DFT results

When Co$_{3}$IrSi$_{4}$ [R3] (-3% biaxial strain in the (0001) plane) is calculated with PBE, the relative change in the (0001) interplanar spacing is 2.701 %.
When CdZnO2 [P3m1] (-1.5% biaxial strain in the (0001) plane) is calculated with PBEsol, the relative change in the (0001) interplanar spacing is 1.488 %.